First-principles data

Crystal, Case, Theory, Remark, Total energy referenced to the bulk rutile structure (space group P42/mnm) [meV per cation], Energy of the parent bulk crystal relative to bulk rutile (P42/mnm) [meV per cation]
a free-standing (100) film of 5 cation layers cut from α-PbO2-type (Pbcn) TiO2, "indexed on a 4.5 × 5.5 × 4.9 Å cell, bare", PBEsol on r2SCAN+rVV10 geometries, not checked against measurements; these methods wrongly put other TiO2 phases below rutile, 412.0, -23.0